Computed values

- tetragonal Ac1 Ba1 Sb1 Te3 Y2 in P4/mmm: r²SCAN+rVV10 net spin moment 0.00 Bohr magnetons per atom
- tetragonal Ir2 Mg2 Zn1 in I4/mmm: r2SCAN meta-GGA net spin moment 0.00 Bohr magnetons per atom
- tetragonal Ga1 Re1 W1 in P4/nmm: vdW-DF-cx net spin moment 0.00 Bohr magnetons per atom
- BaCaLuSn2Se in Pmmn: r²SCAN+rVV10 net spin moment 0.00 Bohr magnetons per atom
- monoclinic Li6 O16 Ti1 W1 in C2/m: r2SCAN meta-GGA net spin moment 0.07 Bohr magnetons per atom
- monoclinic Hf1 S6 Zn4 in P2/m: r²SCAN+rVV10 net spin moment 0.00 Bohr magnetons per atom
- hexagonal O13 Sr5 V3 in P6_3/m: r²SCAN+U net spin moment 0.00 Bohr magnetons per atom
- rhombohedral Li1 Rh1 S1 Se1 in R3m: r2SCAN meta-GGA net spin moment 0.00 Bohr magnetons per atom
- tetragonal Cr1 Nb4 Sb4 in I4/m: r2SCAN meta-GGA net spin moment 0.00 Bohr magnetons per atom
- trigonal Au3 B2 Hg2 Pt10 in P31m: DFT-LDA net spin moment 0.00 Bohr magnetons per atom
- hexagonal K3 Po1 Sc3 Se5 in P-62m: r2SCAN meta-GGA net spin moment 0.00 Bohr magnetons per atom
- trigonal N4 Sc1 W2 in P-3m1: r2SCAN meta-GGA net spin moment 0.00 Bohr magnetons per atom
- trigonal Al2 Cu1 N4 Ta1 in P-3m1: r2SCAN meta-GGA net spin moment 0.00 Bohr magnetons per atom
- orthorhombic O16 Pt3 Zn10 in Pmmm: HSE06 hybrid DFT net spin moment 0.00 Bohr magnetons per atom
- trigonal Al22 As24 Zn1 Zr1 in P3m1: r2SCAN meta-GGA net spin moment 0.00 Bohr magnetons per atom
- Ti3ZnC2 MAX phase: r2SCAN meta-GGA net spin moment 0.00 Bohr magnetons per atom